Computed values

According to CHGNet 0.3.0+D3(BJ) (machine-learned potential), Mo1 S1 Se1 in Cm, No. 8 (+0.75% biaxial strain in the (100) plane) has a lowest optical phonon at the zone centre (negative if imaginary) of 105.7 cm⁻¹. According to LCBOP (force field), diamond (carbon) (+1.2% uniaxial strain along [111]) has an energy relative to the unstrained cell of 2.966 meV/atom and a uniaxial stress, positive in tension of 13.92 GPa. According to optB88-vdW, ordered Ba0.5Sr0.5ScTe3 in Cm, No. 8 has a volume of 37.7 Å³ per atom. At the DFT (r2SCAN) level, Ag1 In1 Mg1 S3 in Cm, No. 8 shows a volume of 24.0 Å³ per atom. At the MS2 level, WRuAl in I4mm shows a density of states within about 0.2 eV of the Fermi level of 0.463 states/eV per atom and a mean Fermi velocity of 4.729 10⁵ m/s. According to DFT (r2SCAN), Ba1 Ni1 in P6_3/mmc, No. 194 has a volume of 27.1 Å³ per atom. At the SevenNet-0 (machine-learned potential) level, PtGeSi in P4/nmm shows an elastic constant C44 of 20.21 GPa, a Poisson's ratio (Hill average) of 0.416, a longitudinal speed of sound in a polycrystal of 3.953 km/s, a transverse speed of sound in a polycrystal of 1.496 km/s and an elastic Debye temperature of 194.9 K. At the optB88-vdW level, In1 Sc2 Zr1 in P4/mmm, No. 123 shows a density of states within about 0.2 eV of the Fermi level of 0.982 states/eV per atom and a mean Fermi velocity of 2.779 10⁵ m/s. At the DFT (PBEsol) level, In1 P1 Sr1 in P3m1, No. 156 (remark: doubtful) shows a mean electronic relative permittivity of 12.87, a mean lattice thermal conductivity at 300 K of 4.606 W/(m K), a lattice thermal conductivity across the c axis at 300 K of 5.030 W/(m K), a lattice thermal conductivity along the c axis at 300 K of 3.756 W/(m K), a mean lattice thermal conductivity at 300 K with a single isotope of each element of 4.618 W/(m K) and a long-wavelength refractive index (mean over directions) of 3.587. At the hybrid DFT (HSE06) level, Sr4Sb2O in I4mm (+2.4% biaxial strain in the (001) plane) shows a calculated band gap of 1.51 eV. At the r2SCAN+D3(BJ)-ATM level, Ga1 Ge1 N2 Ti4 in P-6m2, No. 187 shows a formation energy of -1.35 eV per atom. According to r2SCAN+D4, Ag2 As1 O8 P1 Sr2 in Amm2, No. 38 has a mean electron effective mass of 0.41 electron masses. At the DFT (PBEsol) level, Ba4Ta2O9 in P63/m shows a static dielectric constant of 18.0. According to MS-PBEl, Co1 Ga1 Pt1 Zn1 in F-43m, No. 216 (remark: not the ground state) has a formation energy of -0.45 eV per atom. According to DFT (PBEsol), chalcopyrite magnesium germanium phosphide (+1% biaxial strain in the (100) plane) has a lowest optical phonon at the zone centre (negative if imaginary) of 99.54 cm⁻¹. At the Stillinger-Weber (force field) level, ordered Hg0.5Zn0.5S0.25Te0.75 in Pm, No. 6 shows a lowest optical phonon at the zone centre (negative if imaginary) of 32.04 cm⁻¹. According to PET-MAD-S 1.6 (machine-learned potential), Ca1 Mg1 Si3 in Pmn2_1, No. 31 (remark: without LO-TO splitting) has a highest zone-center phonon frequency of 451 cm⁻¹. At the B3PW91 level, Hg2Zn4SeTe5 in P3m1 shows a calculated smallest direct gap of 0.986 eV. At the hybrid DFT (HSE06) level, Pd2 Pt1 in P-3m1, No. 164 (+3% biaxial strain in the (0001) plane) shows a volume of 15.3 Å³ per atom. At the DD-r2SCANH+SOC level, ordered In0.25Ga0.75Te0.5Se0.5 in R3m, No. 160 (-0.5% biaxial strain in the (0001) plane) shows a calculated band gap of 0.93 eV. According to DFT (PBEsol), LaY3Ag2 in P4/mmm has a density of states within about 0.4 eV of the Fermi level of 1.107 states/eV per atom. According to PET-OMAD-S (machine-learned potential), ordered Na0.5Li0.5BeSb in P-3m1, No. 164 (+1.2% uniaxial strain along [11-20]) (remark: without LO-TO splitting) has a highest zone-center phonon frequency of 464 cm⁻¹. According to DFT (r2SCAN), cubic spinel cadmium indate (-2% biaxial strain in the (110) plane) has a static dielectric constant of 10.0. According to SevenNet-0+D3(BJ) (machine-learned potential), O5 Te1 Ti3 in P31m, No. 157 has a shear modulus (Hill average) of 16.15 GPa, a Young's modulus (Hill average) of 42.85 GPa, an elastic constant C11 of 164.0 GPa, an elastic constant C12 of 60.50 GPa, an elastic constant C13 of 10.18 GPa and an elastic constant C33 of 27.66 GPa.